Stillinger-Weber (force field) run on Cd6SeS3Te2 (space group C2, #5), [100], [010] shear strain component = +2.4% finished: lowest Γ-point phonon frequency excluding acoustic modes (imaginary reported as negative) = 76.54 cm-1
rVV10 run on zirconium niobium telluride (ZrNb2Te6) (space group P-31m, #162) finished: lowest Γ-point phonon frequency excluding acoustic modes (imaginary reported as negative) = 70.66 cm-1
SevenNet-0 (machine-learned potential) run on intermetallic Ta5Pt (space group C2/m, #12), biaxially strained by +1.5% in the (100) plane, cell otherwise fixed finished: lowest Γ-point phonon frequency excluding acoustic modes (imaginary reported as negative) = 42.98 cm-1
DFT (r2SCAN) run on ordered In0.5Al0.5As0.5P0.5 (space group P2221, #17) finished: lowest Γ-point phonon frequency excluding acoustic modes (imaginary reported as negative) = 63.16 cm-1
hybrid DFT (HSE06) run on Mo3B4 (space group Immm) finished: lowest Γ-point phonon frequency excluding acoustic modes (imaginary reported as negative) = 14.73 cm-1
DFT (PBEsol) run on BaHfAs2O8 (space group C2/m, #12), at p = 16 GPa finished: lowest Γ-point phonon frequency excluding acoustic modes (imaginary reported as negative) = -62.09 cm-1, mean electronic dielectric constant ε_∞ = 3.824, long-wavelength refractive index n_∞ averaged over polarisation directions = 1.956
DFT (r2SCAN) run on Cs3H2F (space group Immm, #71), biaxially strained by +1.5% in the (001) plane, cell otherwise fixed finished: lowest Γ-point phonon frequency excluding acoustic modes (imaginary reported as negative) = 37.60 cm-1, mean electronic dielectric constant ε_∞ = 2.643, long-wavelength refractive index n_∞ averaged over polarisation directions = 1.626
MACE-MPA-0 (machine-learned potential) run on intermetallic NbMo4Pt2Cu (space group P-4m2, #115) finished: lowest Γ-point phonon frequency excluding acoustic modes (imaginary reported as negative) = 48.39 cm-1
hybrid DFT (HSE06) run on intermetallic Hf2TaIn (space group P4/mmm, #123) finished: lowest Γ-point phonon frequency excluding acoustic modes (imaginary reported as negative) = 110.2 cm-1
DFT (PBEsol) run on In2CO (space group R-3m, #166) finished: lowest Γ-point phonon frequency excluding acoustic modes (imaginary reported as negative) = 47.81 cm-1
PET-OMat-S (machine-learned potential) run on zinc hafnium nitride (ZnHfN2) (space group I41/amd, #141) finished: lowest Γ-point phonon frequency excluding acoustic modes (imaginary reported as negative) = -80.52 cm-1
DFT (r2SCAN) run on lithium tin fluoride (Li2SnF6) (space group P-31m, #162) finished: lowest Γ-point phonon frequency excluding acoustic modes (imaginary reported as negative) = 175.3 cm-1, mean electronic dielectric constant ε_∞ = 2.171, long-wavelength refractive index n_∞ averaged over polarisation directions = 1.474, optical birefringence (extraordinary minus ordinary) = 0.003
hybrid DFT (HSE06) run on B2 CoGa (space group Pm-3m, #221), +2% strain along [001], no Poisson relaxation finished: lowest Γ-point phonon frequency excluding acoustic modes (imaginary reported as negative) = 229.1 cm-1
PET-OMAD-S (machine-learned potential) run on tungsten carbide (W2C) (space group R-3m, #166) finished: lowest Γ-point phonon frequency excluding acoustic modes (imaginary reported as negative) = 129.4 cm-1
SevenNet-l3i5 (machine-learned potential) run on KLi2Sb (space group Fm-3m) finished: lowest Γ-point phonon frequency excluding acoustic modes (imaginary reported as negative) = 103.6 cm-1
DFT (r2SCAN) run on ordered Ge0.8Sn0.2Se0.6Te0.4 (space group R3m, #160) finished: lowest Γ-point phonon frequency excluding acoustic modes (imaginary reported as negative) = 32.98 cm-1
PET-MAD-S 1.6 (machine-learned potential) run on BAlPSb (space group R3m, #160) finished: lowest Γ-point phonon frequency excluding acoustic modes (imaginary reported as negative) = 99.89 cm-1, lattice thermal conductivity (κ_xx + κ_yy + κ_zz)/3 at 300 K = 80.11 W/(m K), phonon thermal conductivity κ_ph in the plane normal to c at 300 K = 90.15 W/(m K), κ_L,c(300 K) = 60.01 W/(m K), average lattice thermal conductivity of the isotopically pure crystal at 300 K = 83.22 W/(m K)
hybrid DFT (HSE06) run on HfZrSi (space group P63/mmc) finished: lowest Γ-point phonon frequency excluding acoustic modes (imaginary reported as negative) = 92.14 cm-1
DFT (PBEsol) run on ordered YNiGe0.5Si0.5 (space group P-6m2, #187) finished: lowest Γ-point phonon frequency excluding acoustic modes (imaginary reported as negative) = 77.18 cm-1
DFT (PBEsol) run on scandium vanadium oxide (ScVO4) (space group P2/c, #13), -2.4% strain along [010], no Poisson relaxation finished: lowest Γ-point phonon frequency excluding acoustic modes (imaginary reported as negative) = 143.0 cm-1, mean electronic dielectric constant ε_∞ = 6.801, long-wavelength refractive index n_∞ averaged over polarisation directions = 2.608
N12 run on AgAlSiS4 (space group I-4), +1% biaxial strain in the (001) plane, other dimensions held finished: lowest Γ-point phonon frequency excluding acoustic modes (imaginary reported as negative) = 69.44 cm-1, mean electronic dielectric constant ε_∞ = 4.947, long-wavelength refractive index n_∞ averaged over polarisation directions = 2.224, optical birefringence (extraordinary minus ordinary) = -0.011
DFT (PBEsol) run on potassium mercury telluride (K2HgTe) (space group Fm-3m, #225) finished: lowest Γ-point phonon frequency excluding acoustic modes (imaginary reported as negative) = 39.07 cm-1, mean electronic dielectric constant ε_∞ = 7.029, long-wavelength refractive index n_∞ averaged over polarisation directions = 2.651, optical birefringence (extraordinary minus ordinary) = 0.000
PET-MAD-S 1.6+D3(BJ) (machine-learned potential) run on HHgCl3 (space group P-1, #2), at p = 3 GPa finished: lowest Γ-point phonon frequency excluding acoustic modes (imaginary reported as negative) = 24.77 cm-1
DFT (r2SCAN) run on InGaAl2Sb4 (space group I-4) finished: lowest Γ-point phonon frequency excluding acoustic modes (imaginary reported as negative) = 56.68 cm-1, phonon thermal conductivity κ_ph in the plane normal to c at 300 K = 19.96 W/(m K)